Computed values

Crystal	System	Method	Remark	Quadrupole coupling C_Q of ¹⁷O [MHz]	Field-gradient asymmetry η
a-InGaZnO₄ (low density, 5.24 g/cc)	O atom (bonded to 1 In, 1 Ga and 1 Zn; 2.88 Å from the defect) at interstitial H (charge +1; as a hydroxyl; nearest metals Zn at 2.7 Å, Zn at 2.7 Å, Zn at 2.7 Å, Zn at 3.5 Å and In at 3.8 Å)	r2SCAN	such values missed their lab check; a learned potential made the glass	2.64	0.70